{"compound": "RbLiSnCl6", "space_group": "P312", "method": "DFT-HSE06", "lattice constant a [Å]": 6.587, "c-axis lattice parameter [Å]": 7.354, "mass density [g cm⁻³]": 2.547, "avg. NN distance rNN [Å]": 2.561, "minimum interatomic distance [Å]": 2.448}
{"compound": "HgZn2Te3", "space_group": "Pm", "method": "DFT-r2SCAN", "lattice constant a [Å]": 7.682, "b lattice parameter [Å]": 4.421, "c-axis lattice parameter [Å]": 10.86}
{"compound": "Y4AsSe3", "space_group": "Pm-3m", "system": "La substitutional on Y (next to 2 As and 4 Se), on 1 of 16 sublattice sites", "method": "DFT-PBEsol", "lattice constant a [Å]": 5.726, "mean distance between the dopant and its 6 nearest neighbours [Å]": 2.930, "relative variation of the volume per atom [%]": 1.242}
{"compound": "Li2PdTeO6", "space_group": "R3", "method": "DFT-r2SCAN", "lattice constant a [Å]": 5.127, "c-axis lattice parameter [Å]": 14.28}
{"compound": "ordered InAs0.5Sb0.5", "space_group": "P1", "system": "Ga substitutional on In (site 2 of 4), on 1 of 16 sublattice sites", "method": "DFT-r2SCAN", "lattice constant a [Å]": 4.453, "b lattice parameter [Å]": 7.727, "c-axis lattice parameter [Å]": 7.735, "mean distance between the dopant and its 4 nearest neighbours [Å]": 2.622, "relative variation of the volume per atom [%]": -1.249}
{"compound": "HfFeP", "space_group": "Pnma", "system": "As substitutional on P, on 1 of 8 sublattice sites", "method": "DFT-r2SCAN", "lattice constant a [Å]": 6.238, "b lattice parameter [Å]": 3.733, "c-axis lattice parameter [Å]": 6.995, "mean distance between the dopant and its 9 nearest neighbours [Å]": 2.563, "relative variation of the volume per atom [%]": 1.177}
{"compound": "In2Al3PAs4", "space_group": "I-4m2", "method": "DFT-r2SCAN", "lattice constant a [Å]": 4.099, "c-axis lattice parameter [Å]": 29.07}
{"compound": "In5AlAs6", "space_group": "Pm", "method": "DFT-r2SCAN", "lattice constant a [Å]": 7.392, "b lattice parameter [Å]": 4.266, "c-axis lattice parameter [Å]": 10.45}
{"compound": "hafnium trisulfide (HfS3)", "space_group": "P21/m", "system": "Cd substitutional on S (site 3 of 3), on 1 of 24 sublattice sites", "method": "r2SCAN+D3(BJ)", "lattice constant a [Å]": 5.097, "b lattice parameter [Å]": 3.566, "c-axis lattice parameter [Å]": 8.952, "mean distance between the dopant and its 4 nearest neighbours [Å]": 2.838, "relative variation of the volume per atom [%]": -1.098}
{"compound": "Rh3Co4", "space_group": "R3m", "system": "Ru substitutional on Co (site 3 of 4), doped with 6.25% ruthenium", "method": "DFT-r2SCAN", "lattice constant a [Å]": 2.623, "c-axis lattice parameter [Å]": 44.16, "mean distance between the dopant and its 12 nearest neighbours [Å]": 2.589, "relative variation of the volume per atom [%]": 1.011}
{"compound": "NaLi2AgI4", "space_group": "Aem2", "method": "DFT-PBEsol", "lattice constant a [Å]": 9.267, "b lattice parameter [Å]": 9.340, "c-axis lattice parameter [Å]": 12.87, "mass density [g cm⁻³]": 3.890, "avg. NN distance rNN [Å]": 2.784, "average distance between Na and its 4 nearest neighbours [Å]": 3.029}
{"compound": "Ni6CuGe", "space_group": "P-6m2", "method": "DFT-PBEsol", "lattice constant a [Å]": 4.966, "c-axis lattice parameter [Å]": 4.036}
{"compound": "YTlP2Se6", "space_group": "P21", "system": "Cl substitutional on Se (site 6 of 6), doped with 8.33% chlorine", "method": "DFT-r2SCAN", "lattice constant a [Å]": 6.743, "b lattice parameter [Å]": 7.503, "c-axis lattice parameter [Å]": 10.63, "average distance from the dopant atom to the nearest neighboring atom [Å]": 2.737, "relative variation of the volume per atom [%]": -0.538}
{"compound": "Al8P5Sb3", "space_group": "Amm2", "system": "S substituting for P (site 1 of 4), 1 in 20", "method": "DFT-r2SCAN", "lattice constant a [Å]": 4.062, "b lattice parameter [Å]": 8.127, "c-axis lattice parameter [Å]": 22.80, "mean distance between the dopant and its 4 nearest neighbours [Å]": 2.472, "relative variation of the volume per atom [%]": -0.186}
{"compound": "MnNi5Ga2", "space_group": "Fmmm", "method": "DFT-PBEsol", "lattice constant a [Å]": 5.247, "b lattice parameter [Å]": 5.248, "c-axis lattice parameter [Å]": 13.18, "mass density [g cm⁻³]": 8.928, "avg. NN distance rNN [Å]": 2.469, "average distance between Ga and its 12 nearest neighbours [Å]": 2.523}
{"compound": "Mg9LaY2", "space_group": "R-3m", "system": "K substitutional on La, on 1 of 4 sublattice sites", "method": "DFT-r2SCAN", "lattice constant a [Å]": 6.092, "c-axis lattice parameter [Å]": 29.63, "mean distance between the dopant and its 20 nearest neighbours [Å]": 3.898, "relative variation of the volume per atom [%]": 1.108}
{"compound": "MnFe3PdNi", "space_group": "Pm", "system": "Au substitutional on Pd, on 1 of 6 sublattice sites", "method": "DFT-r2SCAN", "lattice constant a [Å]": 4.627, "b lattice parameter [Å]": 2.635, "c-axis lattice parameter [Å]": 6.360, "mean distance between the dopant and its 12 nearest neighbours [Å]": 2.672, "relative variation of the volume per atom [%]": 0.512}
{"compound": "CaRhZn2", "space_group": "Cmcm", "method": "DFT-r2SCAN", "lattice constant a [Å]": 4.159, "b lattice parameter [Å]": 10.24, "c-axis lattice parameter [Å]": 7.040, "mass density [g cm⁻³]": 6.064, "avg. NN distance rNN [Å]": 2.630, "average distance between Rh and its 9 nearest neighbours [Å]": 2.698}
{"compound": "Pt3In2", "space_group": "P63/mmc", "system": "Cd substitutional on In (site 2 of 3), on 1 of 16 sublattice sites", "method": "DFT-r2SCAN", "lattice constant a [Å]": 5.606, "c-axis lattice parameter [Å]": 13.86, "mean distance between the dopant and its 6 nearest neighbours [Å]": 2.772, "relative variation of the volume per atom [%]": 0.029}
{"compound": "HfSn3S5Se3", "space_group": "Pm", "system": "Bi substitutional on Sn (site 2 of 3), on 1 of 9 sublattice sites", "method": "r2SCAN+D3(BJ)", "lattice constant a [Å]": 8.845, "b lattice parameter [Å]": 3.729, "c-axis lattice parameter [Å]": 8.910, "mean distance between the dopant and its 6 nearest neighbours [Å]": 2.751, "relative variation of the volume per atom [%]": 0.563}
{"compound": "gallium niobate (GaNbO4)", "space_group": "C2/m", "system": "Al substitutional on Ga, on 1 of 6 sublattice sites", "method": "DFT-r2SCAN", "lattice constant a [Å]": 12.42, "b lattice parameter [Å]": 3.792, "c-axis lattice parameter [Å]": 6.600, "mean distance between the dopant and its 6 nearest neighbours [Å]": 1.921, "relative variation of the volume per atom [%]": -0.933}
{"compound": "MnFe2Ni", "space_group": "P4mm", "method": "DFT-PBEsol", "remark": "doubtful", "lattice constant a [Å]": 2.432, "c-axis lattice parameter [Å]": 7.026}
{"compound": "Cd8Se5Te3", "space_group": "Pm", "system": "P substituting for Se (site 1 of 5), 1 in 10", "method": "DFT-r2SCAN", "lattice constant a [Å]": 7.268, "b lattice parameter [Å]": 4.377, "c-axis lattice parameter [Å]": 15.52, "mean distance between the dopant and its 4 nearest neighbours [Å]": 2.503, "relative variation of the volume per atom [%]": -0.919}
{"compound": "silica (SiO2)", "space_group": "Ibam", "system": "Se substitutional on O (site 1 of 2), doped with 2.08% selenium", "method": "DFT-HSE06", "lattice constant a [Å]": 5.134, "b lattice parameter [Å]": 10.96, "c-axis lattice parameter [Å]": 8.955, "mean distance between the dopant and its 2 nearest neighbours [Å]": 2.207, "relative variation of the volume per atom [%]": 2.815}